Computed values

According to BEEF-vdW, an ultrathin sheet of InSbTe3 (No. 62) (2-layer slab) has an E_vac − E_CBM of 4.6 eV. According to r²SCAN-L, an ultrathin sheet of ScTeI (No. 156) (2-layer slab) (remark: doubtful) has an E_vac − E_CBM of 3.6 eV. At the HISS level, a (11-20)-oriented surface of Cd5S3Te2 (No. 160) (film thickness 4.3 Å) shows an E_vac − E_CBM of 3.3 eV. According to HSE06, an ultrathin sheet of lead diiodide (No. 156) (3-layer slab) has an E_vac − E_CBM of 3.6 eV. According to HSE06, the (100) surface of CaTiN2 (Pmmn) (5.4 Å film) has an E_vac − E_CBM of 1.6 eV. At the SCAN level, an ultrathin sheet of GaIn5TeSe5 (No. 8) (2-layer slab) (remark: doubtful) shows an E_vac − E_CBM of 4.4 eV. According to HSE06, a (100)-oriented surface of CdAg2SiTe4 (No. 121) (film thickness 12.5 Å) has an E_vac − E_CBM of 4.3 eV. According to HSE06+D3(BJ), an ultrathin sheet of Bi2Sb2S3Se3 (No. 26) (number of layers: 1) (remark: doubtful) has an E_vac − E_CBM of 4.5 eV. According to TASK, an ultrathin sheet of NbO2I (No. 62) (number of layers: 1) has an E_vac − E_CBM of 4.6 eV. At the r²SCAN+D3(BJ) level, an ultrathin sheet of FeC6Sn2N6 (No. 147) (2-layer slab) shows an E_vac − E_CBM of 1.5 eV. At the PBEsol level, the (11-20) surface of Y2LuScO6 (P-6m2) (7.2 Å film) shows an E_vac − E_CBM of 1.8 eV. At the HISS level, a (100)-oriented surface of PtTl2Cl5Br (No. 107) (film thickness 6.9 Å) shows an E_vac − E_CBM of 4.6 eV. At the r2SCAN level, the (110) surface of RbK2H2F (I4/mmm) (5.6 Å film) shows an E_vac − E_CBM of 0.3 eV. According to PBEsol, the (100) surface of Cs2AgAuCl2Br4 (I4/mmm) (11.3 Å film) has an E_vac − E_CBM of 5.2 eV. According to PBEsol, the (100) surface of In2AlPAs2 (I-4m2) (8.3 Å film) has an E_vac − E_CBM of 4.1 eV. At the r²SCAN+SOC level, a (010)-oriented surface of lanthanum indate (No. 11) (film thickness 6.1 Å) shows an E_vac − E_CBM of 2.4 eV. According to N12-SX, a (11-20)-oriented surface of IrKSe2 (No. 166) (film thickness 11.6 Å) has an E_vac − E_CBM of 2.7 eV. According to r2SCAN, the (11-20) surface of K3Cl2I (P-3m1) (9.2 Å film) has an E_vac − E_CBM of 1.2 eV. At the r²SCAN+D4 level, a (100)-oriented surface of Zn2Hg3Te5 (No. 44) (film thickness 6.7 Å) shows an E_vac − E_CBM of 3.9 eV. According to SG4, a (010)-oriented surface of cobalt phosphosulfide (No. 14) (film thickness 5.3 Å) has an E_vac − E_CBM of 4.7 eV. At the HSE06 level, the (110) surface of FrZnI3 (Cmc21) (14.5 Å film) shows an E_vac − E_CBM of 2.0 eV. At the PBEsol+D3 level, a film with its surfaces parallel to the (100) planes of AlGaBaTe4 (ca. 8 Å thick, in the ordered crystal's own setting, outermost Te sites occupied by Se) shows an E_vac − E_CBM of 3.4 eV. According to r2SCAN, the (110) surface of β-TaNO (P21/c) (7.0 Å film) has an E_vac − E_CBM of 3.5 eV. According to r²SCAN+rVV10, an ultrathin sheet of CoI3 (No. 12) (number of layers: 1) has an E_vac − E_CBM of 4.6 eV. According to N12, a sheet of ZrTi2Sn2Se10 has an E_vac − E_CBM of 5.1 eV. According to HSE06, the (11-20) surface of NaGeBiTe3 (P3m1) (10.8 Å film) has an E_vac − E_CBM of 3.8 eV. According to HISS, a (001)-oriented surface of vanadium(III) oxyfluoride (No. 62) (film thickness 10.3 Å) has an E_vac − E_CBM of 4.0 eV. According to HSE12s, an ultrathin sheet of Pb5S2I6 (No. 12) (2-layer slab) has an E_vac − E_CBM of 3.8 eV. According to HSE06+D3, an ultrathin sheet of NiMg2Br6 (No. 12) (2-layer slab) has an E_vac − E_CBM of 4.2 eV. At the HSE06 level, a (100)-oriented surface of dittmarite-type KH2MnPO5 (film thickness 11.3 Å) (remark: not the ground state) shows an E_vac − E_CBM of 1.4 eV. According to HSE06, a (001)-oriented surface of Ag4BaAs2 (No. 136) (film thickness 4.3 Å) has an E_vac − E_CBM of 1.7 eV. According to HSE06, the (11-20) surface of Rb4SSe (R-3m) (8.3 Å film) has an E_vac − E_CBM of 1.6 eV.